Calculations on the band of the bend of OH bonded to Hf and Ta (mixed with the Ta-O stretch of OH bonded to Ta; bend of OH bonded to Ta; the higher in wavenumber of 2 such; 2 modes per cell) at the reacting site after the step Ta-O-H* + HfCl4 → Ta-O-HfCl3* + HCl (earlier: TaCl5 binds at O-H and loses Cl as HCl, then H2O replaces the grafted group's Cl with OH, releasing HCl (four times)) on α-cristobalite SiO2(101) surface with 4.9 single silanol groups per nm² (simulation cell of 1.6 nm²) with r2SCAN+rVV10 (remark: not checked against measurements; the product may have lower forms) yield an IR intensity per cell with the field normal to the surface of 26 km/mol.